Crystal; Functional; h_Co above the clean-surface top atomic plane [angstrom]; Displacement Δr of Co from its nominal lattice site [angstrom]; Nearest-neighbor Co–Cu distance [angstrom]; AIM atomic charge q_Co [e]; Maximum atomic displacement d_max in the host [angstrom]
single Co dopant replacing a host atom 4.1 Å under the Cu(111) surface; rev-vdW-DF2; -4.14; 0.00; 2.53; 0.03; 0.02